First-principles data

BeInPO4 (Pna2_1) | r2SCAN shifted to the HSE06 gap | refractive index at 589 nm (along a) 1.93 | refractive index at 589 nm (along b) 2.07 | refractive index at 589 nm (along c) 2.25
Zn2AsCl (I-42d) | r2SCAN | formation energy -0.62 eV/atom
Sc12AgAl3 (P4/mmm) | r2SCAN | plasma frequency 2.21 eV | rms Fermi velocity 2.17 ×10⁵ m/s | resistivity times mean free path 24.7 ×10⁻¹⁶ Ω m² | lowest plasma frequency 1.81 eV | highest plasma frequency 2.38 eV | resistivity times mean free path along best axis 21.5 ×10⁻¹⁶ Ω m²
YRhB4 (Pbam) | r2SCAN | mean Bader charge (Y) 1.82 e | mean Bader charge (Rh) -0.16 e | mean Bader charge (B) -0.42 e
La2Rh3AgAs4 (P-4m2) | r2SCAN | permittivity at 633 nm (ε1) 1.2 | permittivity at 633 nm (ε2) 10
Hf2Co12B7 (P-6) | r2SCAN | states at Fermi level with spin-orbit coupling 0.44 per eV per atom | cohesive energy with spin-orbit coupling 5.59 eV/atom
Ca2MnVO7 (Cm) | r2SCAN+U | distance to the next valence band of its spin 0.05 eV
Mn2NbAl (Fm-3m) | r2SCAN | formation energy -0.23 eV/atom